Computed values

bare Ru(0001), surface Ru atom (bonded to 9 Ru, and to C of the adsorbate; level with the adsorbate-free surface's top heavy atom; one of 4 alike) beside reacted Cr(CO)6 (split into C4CrO4 (on Ru) and 2 × CO (on Ru)), coverage 0.99 per nm²; r²SCAN on r²SCAN+rVV10 geometries (remark: other products may be lower); Q_Bader of Ru (ground state) 0.09 e; Bader charge of Ru with the core hole (hole charge included) -0.21 e; peak-to-peak variation of the initial-state ruthenium 3d5/2 shift among like atoms 0.07 eV